First-principles data

1. rhombohedral SnGe14Si (space group R3m, no. 160): rev-vdW-DF2 calculated electronic gap between occupied and empty levels 0.000 eV